ScNiSn2 [Cmcm] by r2SCAN -> absorptive part of the interband relative permittivity at 3 eV 17, absorptive part of the interband relative permittivity at 5 eV 11